First-principles data

1. MnO (P63/mmc): r2SCAN+U density 5.35 g/cm³, energy above competing phases 56 meV/atom [measured: MnO (Fm-3m): density = 5.45 g/cm³ (298 K)]
2. K₄CoMo₄O₁₅ (P3̄): r2SCAN+U largest atomic moment 2.62 μB, magnetisation 0.00 T, lead of parallel spins over the best other order -1 meV per magnetic atom
3. LiBa3Bi2 (I4/mmm): PBE density 5.92 g/cm³, energy above competing phases 19 meV/atom, cohesive energy 2.88 eV/atom, states at Fermi level 0.34 per eV per atom
4. MnNi3P2 (Pn-3m): r2SCAN volume 12.2 Å³ per atom
5. LiSr₂Fe₂N₃ (C2/c): PBE volume 15.2 Å³ per atom
6. KLiZrF₆ (Cmcm): r2SCAN density 3.13 g/cm³, cohesive energy 5.13 eV/atom
7. YCu2Si2 (I4/mmm): r2SCAN net moment 0.00 μB per atom
8. FeTa₂O₆ (Immm): PBE largest atomic moment 3.31 μB, magnetisation 0.00 T, lead of parallel spins over the best other order -6 meV per magnetic atom [measured: FeTa2O6 (P42/mnm): ordered moment = 4.08 μB (for Fe)]
9. Ca₄MnS₅ (R3̄m): r2SCAN+rVV10 net moment 0.00 μB per atom
10. La2MoH6 (Fm-3m): r2SCANh net moment 0.00 μB per atom
11. LaCuGa₂ (Cmcm): r2SCAN+rVV10 energy of formation -0.60 eV per atom
12. AgAu₂In₂ (P3̄m1): r2SCAN net moment 0.00 μB per atom
13. LiGdS2 (R-3m): r2SCAN net moment 0.00 μB per atom
14. TlCaZrF₇ (Cmcm): r2SCAN electronic permittivity by r2SCAN 2.44
15. LaVO₄ (P6₄22): r2SCAN density 3.93 g/cm³, cohesive energy 6.55 eV/atom
16. MgZrN2 (I41/amd): r2SCAN net moment 0.00 μB per atom